According to MACE-MPA-0+D3(BJ) (machine-learned potential), Hf$_{2}$O$_{8}$SiTi (#119) has an energy of mixing from HfSiO4 and HfTiO4 in the I41/amd structure of 8.451 meV/atom.